Calculated properties

[HSE06+D3(BJ)] Y₂GeCl₂ (R3̄m, No. 166), neutral missing Cl atom, 35-atom cell, chemical potentials of the pure elements (remark: doubtful: it includes the strain energy of another functional's geometry): formation energy = 4.7 eV
[r2SCAN-L] Zr₂C (zirconium carbide) (C2/m, No. 12): density of states within about 0.4 eV of the Fermi level = 0.593 states/eV per atom
[r2SCAN] ordered In₀.₅Al₀.₅S (P1̄, No. 2): electron effective mass = 0.21 m_e
[PBEsol] Sr-Ag compound Sr₃Ag₁₁ (C2/m, No. 12), Hf dopant on a Sr site (16-fold site), 1 out of 6: density of states within about 0.4 eV of the Fermi level = 0.423 states/eV per atom